amorphous mixed oxide of indium, gallium and zinc in the atomic proportions 5:1:3, In atom (neighbours O at 2.04, 2.07, 2.11, 2.17 and 2.56 Å; nearest metal Ga at 3.22 Å; 2.47 Å from the defect) at an O vacancy (charge +2; the missing O was bonded to 3 In; nearest metals In at 2.1 Å, In at 2.4 Å, In at 2.5 Å, Ga at 3.1 Å and Zn at 3.5 Å) / HSE06 ΔSCF on r²SCAN geometries (remark: not checked against measurements; a learned potential made the glass; without the cell's charged background, about 0.2 eV higher per unit of positive charge) / core-level In 3d binding-energy shift (relative to its element's mean in the defect-free film) 0.36 eV
non-crystalline Ta2O5 with 4.7 surface OH groups per square nanometer, reaction Ru(tmm)(CO)3 → Ru(tmm)(CO)2* + CO (Ru(tmm)(CO)3 = tricarbonyl(trimethylenemethane)ruthenium) at a full inhibitor layer of butanethiol (bound by BuSH + OH* → C4H9S* + H2O; 3.1 per nm²), less one molecule per cell,, slab cell with a surface area of 1.27 nm² / rev-vdW-DF2//r²SCAN+rVV10 (remark: not checked against measurements; one patch of a glass that a learned potential made; the slab has a lower form) / reaction energy (from the separated reactants to the adsorbed products) 0.77 eV / reaction energy (from the separated reactants to the separated products) 1.07 eV
orthorhombic Nb4V2Si5 (#72), r2SCAN-relaxed structure, c < a < b / LAK + Boltzmann transport with a constant mean free path (remark: the same calculation in r2SCAN missed its lab check; a component's sign depends on the scattering that is assumed) / ordinary weak-field Hall coefficient at 295 K (negative if electron-like) (field along a) -2.48 ×10⁻¹⁰ m³/C / ordinary weak-field Hall coefficient at 295 K (negative if electron-like) (field along b) -2.54 ×10⁻¹⁰ m³/C / ordinary weak-field Hall coefficient at 295 K (negative if electron-like) (field along c) 0.859 ×10⁻¹⁰ m³/C / ordinary weak-field Hall coefficient at 295 K (negative if electron-like) (averaged over directions) -1.39 ×10⁻¹⁰ m³/C
NH3 adlayer on the W(110) surface, lateral cell area: 1.14 nm² / rev-vdW-DF2 / work function (0.9 per nm²) 4.27 eV / mean Bader charge per adsorbate (0.9 per nm²) 0.07 e / work function (3.5 per nm²) 2.86 eV / mean Bader charge per adsorbate (3.5 per nm²) 0.00 e / work function (5.3 per nm²) 2.54 eV / mean Bader charge per adsorbate (5.3 per nm²) -0.06 e